Computed values

Within r2SCAN+rVV10, CuAu-ordered InAgS2 is found to have a density of 4.92 g/cm³ and a cohesive energy of 3.54 eV/atom. In experiments on InAgS2 (chalcopyrite, I-42d), the density is 5 g/cm³ (X-ray).
The (0001) surface of RbCd4P3 (R-3m) was studied in r2SCAN+rVV10, where its surface energy equals 0.54 J/m².
Er3Ni3Cu (Cmcm) was studied in DFT-r2SCAN, where its density equals 9.96 g/cm³, its energy above competing phases equals 3 meV/atom and its states at Fermi level equals 0.55 per eV per atom.
Within r2SCAN+rVV10, the (010) surface of AlSbSe3 (Cmc21) is found to have an ionization energy of 5.58 eV.
Gd2Si2O7 (Pnma) was studied in DFT-r2SCAN, where its formation energy equals -3.44 eV per atom.
Within r2SCAN+rVV10, Cr11Mo5 (Pm) is found to have a shear modulus of 117 GPa and a Young's modulus of 281 GPa.
Within r2SCAN+rVV10, AsTe (Fm-3m) is found to have a ratio of the second-greatest to the greatest of the three principal plasma energies of 1, a share of sunlight that a flat surface absorbs of 5 %, a transmittance of daylight through a film 200 nm thick of 0.00 %, a plasmonic quality −ε1/ε2 at 555 nm of 5.32, a reflectance at 555 nm of 94 % and a contrast of the reflectance between polarisations at 555 nm of 0 points.
Within DFT-r2SCAN, AlGaFe (I4mm) is found to have a magnetic moment of 0.00 μB per atom.
Ca4AsCl5 (Cmmm) was studied in r2SCANh (remark: without LO-TO splitting), where its highest zone-center phonon equals 282 cm⁻¹.
MnVO4 (Pnma) (temperature: 300) was studied in Boltzmann equation in r2SCAN+U (remark: without scattering by spins), where its mean lattice thermal conductivity at 300 K by the Boltzmann equation in r2SCAN+U equals 4.85 W/(m K), its lattice thermal conductivity in r2SCAN+U at 300 K in the worst direction equals 4.46 W/(m K) and its ratio of the best direction's lattice thermal conductivity to the worst's at 300 K by the Boltzmann equation in r2SCAN+U equals 1.14.
LiSc3Rh4 (R-3m) was studied in isotropic Eliashberg theory in r2SCAN, where its superconducting temperature by isotropic Eliashberg theory equals 0.0 K.
Within DFT-r2SCAN, Cd3MgSe4 (P-43m) is found to have an electronic permittivity by r2SCAN of 5.74.